Calculated properties

non-crystalline In–Ga–Zn oxide with [In]:[Ga]:[Zn] = 10:1:1, O atom (bonded to 3 In; 3.77 Å from the defect) at interstitial H (charge -1; as a hydroxyl; nearest metals In at 2.4 Å, In at 2.5 Å, In at 2.5 Å, In at 2.6 Å and In at 3.1 Å)
functional: LAK on r2SCAN geometries
remark: such values missed their lab check; a learned potential made the glass; it may ionize in a larger cell; metals trap two of the electrons, and in HSE06 such forms are almost never as stable as charge +1; includes a lasting rearrangement of the glass
¹⁷O quadrupole coupling constant (C_Q): 3.70 MHz

non-crystalline In–Ga–Zn oxide with [In]:[Ga]:[Zn] = 2:1:2, O atom (bonded to 1 In, 1 Ga and 1 Zn; to 1 In, 1 Ga and 2 Zn without the defect; 2.84 Å from the defect) at an O vacancy (charge +2; the missing O was bonded to 1 In, 1 Ga and 1 Zn; nearest metals Zn at 2.3 Å, Ga at 2.7 Å, In at 3.0 Å, In at 3.1 Å and Ga at 3.4 Å)
functional: HSE06 on r2SCAN geometries
remark: such values missed their lab check; a learned potential made the glass
¹⁷O quadrupole coupling constant (C_Q): -5.02 MHz

amorphous oxide of In and Ga in the atomic ratio 1:5, O atom (bonded to 3 Ga; 3.72 Å from the defect) at interstitial H (charge +1; as a hydroxyl; nearest metals Ga at 2.4 Å, Ga at 2.5 Å, In at 2.5 Å, Ga at 2.8 Å and Ga at 2.9 Å)
functional: LAK on r2SCAN geometries
remark: such values missed their lab check; a learned potential made the glass
¹⁷O quadrupole coupling constant (C_Q): 6.77 MHz

amorphous In-Ga-Zn oxide (In:Ga:Zn = 5:1:3), O atom (bonded to 2 In and 2 Zn; 3.83 Å from the defect) at interstitial H (charge +1; as a hydroxyl; nearest metals Zn at 2.3 Å, In at 2.6 Å, In at 2.7 Å, In at 2.8 Å and In at 2.9 Å)
functional: HSE06 on r2SCAN geometries
remark: such values missed their lab check; a learned potential made the glass
¹⁷O quadrupole coupling constant (C_Q): 3.06 MHz

amorphous oxide of Ga and Zn in the atomic ratio 2:1, O atom (bonded to 3 Ga; 3.99 Å from the defect) at interstitial H (charge -1; as H on metal; nearest metals Ga at 1.6 Å, Ga at 2.1 Å, Ga at 2.9 Å, Zn at 3.1 Å and Zn at 3.2 Å)
functional: LAK on r2SCAN geometries
remark: such values missed their lab check; a learned potential made the glass; usually not the lowest form at this charge; includes a lasting rearrangement of the glass
¹⁷O quadrupole coupling constant (C_Q): 4.69 MHz

amorphous oxide of Ga and Zn in the atomic ratio 5:1, O atom (bonded to 2 Ga and 1 Zn; 3.13 Å from the defect) at interstitial H (charge -1; as H on metal; nearest metals Ga at 1.5 Å, Ga at 2.0 Å, Ga at 3.2 Å, Zn at 3.3 Å and Ga at 3.6 Å)
functional: r2SCAN
remark: such values missed their lab check; a learned potential made the glass; usually not the lowest form at this charge; includes a lasting rearrangement of the glass
¹⁷O quadrupole coupling constant (C_Q): 4.71 MHz
electric field gradient asymmetry parameter: 0.63

glassy InGaZnO4, O atom (bonded to 1 In, 1 Ga and 2 Zn; 3.33 Å from the defect) at an O vacancy holding one H (charge -1; as H on metal; the missing O was bonded to 2 In, 1 Ga and 1 Zn; nearest metals In at 2.1 Å, Ga at 2.1 Å, Zn at 2.2 Å, In at 2.3 Å and Zn at 3.3 Å)
functional: HSE06 on r2SCAN geometries
remark: such values missed their lab check; a learned potential made the glass; it may ionize in a larger cell; metals trap two of the electrons, and in HSE06 such forms are almost never as stable as charge +1
¹⁷O quadrupole coupling constant (C_Q): 2.35 MHz

non-crystalline In–Ga–Zn oxide with [In]:[Ga]:[Zn] = 2:2:1, O atom (bonded to 2 In and 1 Ga at 1.92 to 2.10 Å), pristine, quenched model 3
functional: r2SCAN
remark: such values missed their lab check; a learned potential made the glass
¹⁷O quadrupole coupling constant (C_Q): 4.56 MHz
electric field gradient asymmetry parameter: 0.44

amorphous oxide of In and Ga in the atomic ratio 2:1, O atom (bonded to 3 In; to 3 In and 1 Ga without the defect; 1.54 Å from the defect) at interstitial H (charge +1; as a hydroxyl; nearest metals Ga at 2.3 Å, Ga at 2.5 Å, In at 2.7 Å, In at 3.1 Å and In at 3.3 Å)
functional: HSE06 on r2SCAN geometries
remark: such values missed their lab check; a learned potential made the glass; includes a lasting rearrangement of the glass; the sign means little, as η is near 1
¹⁷O quadrupole coupling constant (C_Q): 2.25 MHz

non-crystalline In–Ga–Zn oxide with [In]:[Ga]:[Zn] = 1:3:2, O atom (bonded to 2 In and 1 Ga at 1.82 to 2.22 Å), pristine, quenched model 7
functional: r2SCAN
remark: such values missed their lab check; a learned potential made the glass
¹⁷O quadrupole coupling constant (C_Q): 4.83 MHz
electric field gradient asymmetry parameter: 0.88

amorphous In-Ga-Zn oxide (In:Ga:Zn = 2:1:1), O atom (bonded to 3 In; 3.33 Å from the defect) at an O vacancy (charge +2; the missing O was bonded to 2 In and 1 Zn; nearest metals In at 2.5 Å, In at 2.5 Å, Zn at 2.6 Å, Ga at 2.7 Å and Ga at 3.4 Å)
functional: HSE06 on r2SCAN geometries
remark: such values missed their lab check; a learned potential made the glass
¹⁷O quadrupole coupling constant (C_Q): 6.03 MHz

glassy Ga2O3, O atom (bonded to 3 Ga; 3.08 Å from the defect) at an O vacancy (charge 0; the missing O was bonded to 3 Ga; nearest metals Ga at 1.3 Å, Ga at 1.7 Å, Ga at 2.4 Å, Ga at 3.3 Å and Ga at 3.7 Å)
functional: HSE06 on r2SCAN geometries
remark: such values missed their lab check; a learned potential made the glass
¹⁷O quadrupole coupling constant (C_Q): 6.54 MHz